Calculated properties

Q: What does r2SCAN give for interstitial Fe in TaW in Fd-3m?
A: The effective volume of one added iron atom is 18.7 Å³ and the net spin moment change of the simulation cell after inserting one iron atom is 0.00 μB.

Q: What does r²SCAN+rVV10 give for the Fe_{i} defect in CdNa2Ge2Se6 in Cc?
A: The effective volume of one added iron atom is 9.4 Å³ and the net spin moment change of the simulation cell after inserting one iron atom is 4 μB.